Simulation summary

We ran HSE on a (0 1 0) slab of orthorhombic InMgBr3 (#62) (3.9-Å-thick slab) and found that its average nearest-neighbor distance is 2.609 Å, its film thickness measured between the outermost atomic centers is 3.141 Å and its shortest interatomic distance is 2.477 Å.
We ran DFT-LDA on a gold-for-platinum substitution in tetragonal Sn4PdPt (#123) (1 out of 4) (remark: doubtful: it includes the strain energy of another functional's geometry) and found that its substitution energy E_sub is 1.04 eV.
We ran r²SCAN+D3(BJ)-ATM on a freestanding sheet of monoclinic ordered In0.625Ga0.375Te0.5Se0.5 (#8) (2-layer-thick film) (remark: doubtful) and found that its conduction band minimum below the vacuum level is 4.25 eV.
We ran vdW-DF-cx on a (001) film of NiCu (about 8 Å thick ({10-11} on the underlying hexagonal axes), with Pt for the outermost Cu) and found that its D(E) averaged from about 0.2 eV below to about 0.2 eV above E_F is 1.444 states/eV per atom, its spin polarisation in the vicinity of the Fermi level is -37.59 % and its largest local magnetic moment (spin contribution) is 0.403 μ_B.
When a palladium-for-nickel substitution (site 1 of 2) in monoclinic Ni2ZrHf2Si3 (#12) (1 out of 12) is calculated with vdW-DF2 (remark: doubtful: it includes the strain energy of another functional's geometry), the substitution energy E_sub is 0.26 eV.
When a neutral germanium-site vacancy (next to 1 C) in hexagonal SnGe2C (#187) (32-atom host supercell, chemical potentials taken from the elemental phases) is calculated with GGA-PBEsol (remark: doubtful), the energy of formation is 1.55 eV.
When a (11-20) slab of trigonal SnCuSb (#156) (6.1-Å-thick slab) is calculated with HSE, the calculated energy band gap is 0.00 eV.
We ran r²SCAN+rVV10 on a (1 0 0) slab of tetragonal Al4CuNiRu2 (#107) (6.0-Å-thick slab) and found that its vacuum work function is 4.86 eV.